We ran HISS on trigonal Mg₂N₂Sr (P-3m1) and found that its computed HISS band gap is 3.64 eV and its computed E_g^dir − E_g (HISS) is 0.03 eV.

When orthorhombic Cd₃O₄Sr (Cmmm) is calculated with HISS, the computed HISS band gap is 2.27 eV and the computed E_g^dir − E_g (HISS) is 0.01 eV.